According to DFT (LDA), Pd3Sn (space group P-6m2) (+1.2% biaxial strain in the (0001) plane) has a lattice constant a of 3.040 Å, a lattice constant c of 8.181 Å, a density of 11.11 g/cm³, a mean distance to the nearest neighbour of 2.678 Å, a shortest distance from Pd to its first shell of neighbours of 2.660 Å and a longest distance from Pd to its first shell of neighbours of 3.040 Å.